Simulation summary

Bi3O5 (bismuth oxide) (P-1, No. 2), (0 1 0) slab, Bi-terminated, with Bi, O and 2 O beneath, from the bulk band edges by HSE06 => ionization potential (IP) 4.80 eV
Ba4Ga4SnSe12 (barium gallium tin selenide) (P-42_1c, No. 114), (1 1 0) slab, Se-terminated, with Ga, Se and Se beneath, from the bulk band edges by HSE06 => ionization potential (IP) 6.02 eV
BaZnO2 (barium zinc oxide) (P3_121, No. 152), (0001) slab, terminated by half a layer of Ba, with O beneath, from the bulk band edges by HSE06 => ionization potential (IP) 5.02 eV
CsHSi2O5(0 0 1) slab (Pnma, No. 62), terminated by half a layer of H, with Cs beneath, from the bulk band edges by HSE06 => ionization potential (IP) 6.67 eV
Sb6O7(SO4)2 (Ccc2), (110) surface, ending in half a plane of O over S (out of OS), O, O (out of OS), O, Sb, half a plane of O and Sb, from the bulk band edges by HSE06 => ionization potential (IP) 8.94 eV
Cd4Te3S(1 0 0) slab (Pmm2, No. 25), Cd2TeS-terminated, with Cd2Te2 beneath, from the bulk band edges by HSE06 => ionization potential (IP) 5.66 eV
Fe(SO4)F (C2/c), (001) surface, ending in half a plane of Fe over O, from the bulk band edges by HSE06 => ionization potential (IP) 10.52 eV
BeP2 (C2/c), (110) surface, ending in 2 P over BeP, from the bulk band edges by HSE06 => ionization potential (IP) 6.02 eV
MgCd3Te4 (magnesium cadmium telluride) (Amm2, No. 38), (0 1 0) slab, MgCdTe2-terminated, with Cd2Te2 beneath, from the bulk band edges by HSE06 => ionization potential (IP) 5.85 eV
Nd3Au3Bi4 (I-43d), (100) surface, ending in half a plane of Nd2Au2 over 2 Bi, from the bulk band edges by HSE06 (remark: 4f levels left out) => ionization potential (IP) 4.23 eV
orthorhombic Ca2Si(1 0 0) slab (Pnma, No. 62), Ca-terminated, with Ca and 2 Si beneath, from the bulk band edges by r2SCAN => ionization potential (IP) 2.37 eV
BaBi2Se4 (barium bismuth selenide) (Cmcm, No. 63), (0 0 1) slab, BaSe-terminated, with Se beneath, from the bulk band edges by HSE06 => ionization potential (IP) 4.84 eV
K3Nb3O12B2(10-10) slab (P-62m, No. 189), terminated by half a layer of O, with K beneath, from the bulk band edges by r2SCAN => ionization potential (IP) 7.20 eV
InCuTeS(0 1 0) slab (Cc, No. 9), InTe-terminated, with S beneath, from the bulk band edges by HSE06 => ionization potential (IP) 5.37 eV
Cu2MoO4 (Fddd), (001) surface, ending in Cu over 2 O, from the bulk band edges by r2SCAN => ionization potential (IP) 5.39 eV
K2FeSO4F3(1 0 0) slab (Pbcn, No. 60), K-terminated, with F beneath, from the bulk band edges by r2SCAN+U => ionization potential (IP) 6.12 eV
RbVF4·2H2O(1 0 0) slab (C2/c, No. 15), terminated by half a layer of Rb, with H beneath, from the bulk band edges by r2SCAN+U => ionization potential (IP) 4.62 eV
hexagonal TiBaO3(10-12) slab, terminated by 2 O, with half a layer of Ba4O4, Ti and O beneath, from the bulk band edges by HSE06 => ionization potential (IP) 6.10 eV
BeB12C2(0001) slab (R-3m, No. 166), terminated by 3 B, with C beneath, from the bulk band edges by r2SCAN => ionization potential (IP) 5.28 eV
SnCoTeO6(2-1-14) slab (P-31c, No. 163), terminated by half a layer of O, with half a layer of O and O beneath, from the bulk band edges by r2SCAN+U => ionization potential (IP) 7.89 eV
RhSrTeO6(0001) slab (P312, No. 149), terminated by half a layer of Sr, with 3 O beneath, from the bulk band edges by r2SCAN => ionization potential (IP) 3.45 eV
antifluorite Be2C(1 1 0) slab, terminated by half a layer of Be2C, with Be2C beneath, from the bulk band edges by r2SCAN => ionization potential (IP) 4.41 eV
BaCa2Te3 (barium calcium telluride) (P-3m1, No. 164), (10-12) slab, Te-terminated, with BaCa2Te beneath, from the bulk band edges by HSE06 => ionization potential (IP) 4.81 eV
SrCaMo2O8 (strontium calcium molybdenum oxide) (I-4m2, No. 119), (1 0 1) slab, O-terminated, with MoO and 2 O beneath, from the bulk band edges by r2SCAN => ionization potential (IP) 9.37 eV
K4P2O7 (P63/mmc), (10-10) surface, ending in half a plane of K over 4 O, from the bulk band edges by HSE06 => ionization potential (IP) 5.12 eV
tetragonal MgF2(1 0 1) slab, F-terminated, with Mg beneath, from the bulk band edges by HSE06 => ionization potential (IP) 10.52 eV
CoB2S4O16 (P21/c), (10-2) surface, ending in half a plane of O over half a plane of O and S, from the bulk band edges by HSE06 => ionization potential (IP) 9.74 eV
HfSnO4 (hafnium tin oxide) (Cmmm, No. 65), (0 1 0) slab, O-terminated, with HfSnO2 beneath, from the bulk band edges by r2SCAN => ionization potential (IP) 8.33 eV
La2TeS2(10-10) slab (P-3m1, No. 164), terminated by half a layer of Te, with LaS beneath, from the bulk band edges by HSE06 => ionization potential (IP) 5.86 eV
Rb2Gd4Cu4S9 (rubidium gadolinium copper sulfide) (C2/m, No. 12), (1 0 0) slab, terminated by half a layer of S, with Rb beneath, from the bulk band edges by r2SCAN => ionization potential (IP) 4.03 eV
C2H20CuLi2N6O22P6(1 0 -1) slab (P-1, No. 2), terminated by O (out of HNO2), with O (out of HP2O3), H (out of HO), H, O (out of HO), H, HP2O2 (out of HP2O3), HNO (out of HNO2) and O beneath, from the bulk band edges by r2SCAN+rVV10 => ionization potential (IP) 5.99 eV
Ba2SiP2 (P21/c), (011) surface, ending in Ba over BaP, from the bulk band edges by r2SCAN+rVV10 => ionization potential (IP) 2.11 eV